[DD-RSH-CAM] gallium aluminum phosphide GaAl3P4 (P-43m), Na interstitial defect, chemically ordered alloy: d_min(Na–Ga), q = +1 = 2.56 Å